First-principles data

Task: estimate the HSE06 hybrid DFT result for a Cu-on-Zr substitution (CuZr) in AlB2-type ZrB₂ (doped with 12.5% copper).
Answer: density of states within about 0.4 eV of the Fermi level 0.129 states/eV per atom